Calculated properties

Formula & Case & Method & Remark & Result \\
\hline
Si at the hcp Ru Σ13 (31-40)[0001] symmetric tilt boundary & substituted for Ru where the boundary is most open, one solute atom per 0.83 nm² of grain boundary & r2SCAN & this method missed its lab check & E_seg relative to a substitutional site in bulk Ru (negative if bound) -0.05 eV \\
Ti at the Ru(0001)/Ta-terminated WC-type TaN(0001) coincidence interface & 1 solute per 1.01 nm², 16:13 surface unit cell match, twist angle 13.9°, TaN strain 2.2% and 2.2% & PBEsol & not checked against measurements; an idealized interface, with no sites tried inside the TaN & minimum segregation energy over all sites, relative to a substitutional site in bulk Ru (negative if bound) -0.21 eV \\
interfacial Ta in the Ru(0001)/N-TiN(111) coincidence interface (N-terminated TiN) & solute replacing the most open Ru atom, one per 1.01 nm², 16:13 surface-cell coincidence, 13.9° rotation, strain on TiN 0.3% and 0.3% & r2SCAN & not checked against measurements; an idealized interface, with no sites tried inside the TiN & E_seg relative to a substitutional site in bulk Ru (negative if bound) -0.13 eV \\
Zn at the coincidence interface of Ru(0001) with β-Si3N4(0001) & 1 solute per 1.58 nm², 25:3 surface unit cell match, twist angle 30°, Si3N4 strain 2.6% and 2.6% & PBEsol & not checked against measurements; an idealized interface, with no sites tried inside the Si3N4 & minimum segregation energy over all sites, relative to a substitutional site in bulk Ru (negative if bound) -1.22 eV \\